First-principles data

Formula & Space group & Case & Theory & Result \\
\hline
wurtzite GaAs & - & - & r2SCAN & non-polar reference's energy above the crystal 388 meV/atom \\
Cs2Hg3I8 & Cm & - & r2SCAN+rVV10 and r2SCAN & strongest infrared line 67 cm-1; strongest infrared line's intensity 93.8 km/mol; total infrared intensity 618 km/mol; highest polar longitudinal frequency 162 cm-1 \\
NdMnSbO & P4/nmm & temperature: 600 K & r2SCAN & cubic forces at classical thermal displacements percent of harmonic 26; four phonon percent of heat carrying phonons scattering 14; tunnelling percent of conductivity 4 \\
C24H20BRb & I-42m & - & r2SCAN and r2SCAN+rVV10 & largest Pockels coefficient 0.46 pm/V; largest n3r 2.05 pm/V; largest n3r over the permittivity along the field 0.69 pm/V \\